Calculated properties

product adduct in the gas-phase ligand-exchange reaction of SnH<sub>2</sub>(CH<sub>3</sub>)<sub>2</sub> with AlH<sub>3</sub> to give SnH<sub>3</sub>(CH<sub>3</sub>) and AlH<sub>2</sub>(CH<sub>3</sub>), singlet / r2SCAN-D4//ωB97X-D3(BJ) (remark: not checked against measurements) / enthalpy at 298 K relative to the separated reactants -60.2 kJ/mol
gas-phase pre-insertion complex of InCl<sub>3</sub> and SiHCl leading to In(SiHCl<sub>2</sub>)Cl<sub>2</sub>, singlet / PW6B95-D3(BJ)//ωB97X-D3(BJ) (remark: not checked against measurements) / enthalpy at 298 K relative to the separated reactants -102.8 kJ/mol
reactant complex of the gas-phase reaction Ir(Me-amd)(CO) + H<sub>2</sub>O → IrH(Me-amd)(OH)(CO) (oxidative addition), singlet; Me-amd: N,N'-dimethylacetamidinate / ωB97M-V//ωB97X-D3(BJ) (remark: not checked against measurements) / enthalpy at 298 K relative to the separated reactants -101.1 kJ/mol
reactant complex of the gas-phase abstraction Rh(acac)(cod) + CH3 → Rh(CH3C(O)CHC(CH2)O)(cod) + CH4, doublet; acac: acetylacetonate, cod: 1,5-cyclooctadiene / r2SCAN-D4//ωB97X-D3(BJ) (remark: not checked against measurements) / enthalpy at 298 K relative to the separated reactants -52.3 kJ/mol
reactant complex (RC) of the protolysis In(CH<sub>3</sub>)<sub>2</sub>(OH)(g) + H<sub>2</sub>O(g) → In(CH<sub>3</sub>)(OH)<sub>2</sub>(g) + CH<sub>4</sub>(g), singlet / r2SCAN-D4//ωB97X-D3(BJ) (remark: not checked against measurements) / enthalpy at 298 K relative to the separated reactants -63.4 kJ/mol
an intermediate of the gas-phase ligand exchange MoO2F2 + TiCl4 → MoO2ClF + TiCl3F, singlet, with both the old and the new bonds / PBE0-D3(BJ)//ωB97X-D3(BJ) (remark: not checked against measurements) / enthalpy at 298 K relative to the separated reactants -14.7 kJ/mol
reactant complex of the gas-phase abstraction Cu(P(CH3)3)(acac) + OH → Cu(P(CH2)(CH3)2)(acac) + H2O, doublet; acac: acetylacetonate / ωB97M-V//ωB97X-D3(BJ) (remark: not checked against measurements) / enthalpy at 298 K relative to the separated reactants -191.9 kJ/mol
product complex of the gas-phase protolysis RuCp2 + PH3 → Ru(PH2)Cp + CpH, singlet / ωB97M-V//ωB97X-D3(BJ) (remark: not checked against measurements) / enthalpy at 298 K relative to the separated reactants 86.3 kJ/mol
intermediate of the gas-phase reaction CoCp2 + Si(OH)3(Si(OH)3) → Co(Si(OH)3)Cp + Si(OH)3(cyclo[CHCHCHCHCH]), doublet, whose only reacting bonds are the old Co-C and the new Co-Si; second reactant: a molecular model of an oxygen vacancy, which is an Si-Si bond; surface modeled: silica / PBE0-D3(BJ)//ωB97X-D3(BJ) (remark: not checked against measurements) / enthalpy at 298 K relative to the separated reactants 30.6 kJ/mol
product-complex minimum on the gas-phase potential energy surface for the protolysis IrF<sub>6</sub> + PH<sub>3</sub> → Ir(PH<sub>2</sub>)F<sub>5</sub> + HF, quartet / PW6B95-D3(BJ)//ωB97X-D3(BJ) (remark: not checked against measurements; strong spin-orbit coupling is left out) / enthalpy at 298 K relative to the separated reactants -118.4 kJ/mol
product adduct in the gas-phase ligand-exchange reaction of NiCl<sub>2</sub> with AlH(CH<sub>3</sub>)<sub>2</sub> to give NiHCl and Al(CH<sub>3</sub>)<sub>2</sub>Cl, triplet / ωB97M-V//ωB97X-D3(BJ) (remark: not checked against measurements) / enthalpy at 298 K relative to the separated reactants -177.2 kJ/mol
reactant complex (RC) of the protolysis IrF<sub>6</sub>(g) + CH<sub>3</sub>SH(g) → Ir(CH<sub>3</sub>S)F<sub>5</sub>(g) + HF(g), quartet / r2SCAN-D4//ωB97X-D3(BJ) (remark: not checked against measurements; strong spin-orbit coupling is left out) / enthalpy at 298 K relative to the separated reactants -39.0 kJ/mol
reactant complex (RC) of the protolysis Ta(OH)Cl<sub>4</sub>(g) + H<sub>2</sub>O(g) → Ta(OH)<sub>2</sub>Cl<sub>3</sub>(g) + HCl(g), singlet / r2SCAN-D4//ωB97X-D3(BJ) (remark: not checked against measurements) / enthalpy at 298 K relative to the separated reactants -72.6 kJ/mol
reactant complex of the gas-phase ligand exchange Ti(N(CH3)2)2Cl2 + BH3 → TiH(N(CH3)2)Cl2 + BH2N(CH3)2, singlet / r2SCAN-D4//ωB97X-D3(BJ) (remark: not checked against measurements) / enthalpy at 298 K relative to the separated reactants -67.2 kJ/mol
product adduct in the gas-phase ligand-exchange reaction of W(CH<sub>3</sub>)<sub>3</sub>Br<sub>2</sub> with Al(CH<sub>3</sub>)<sub>3</sub> to give W(CH<sub>3</sub>)<sub>4</sub>Br and Al(CH<sub>3</sub>)<sub>2</sub>Br, doublet / PW6B95-D3(BJ)//ωB97X-D3(BJ) (remark: not checked against measurements; strong spin-orbit coupling is left out) / enthalpy at 298 K relative to the separated reactants -84.1 kJ/mol
reactant complex of the gas-phase protolysis Cu(hfac)(cod) + HCl → Cu(cod)Cl + Hhfac, singlet; Hhfac: hexafluoroacetylacetone (enol), cod: 1,5-cyclooctadiene, hfac: hexafluoroacetylacetonate / PW6B95-D3(BJ)//ωB97X-D3(BJ) (remark: not checked against measurements) / enthalpy at 298 K relative to the separated reactants -27.6 kJ/mol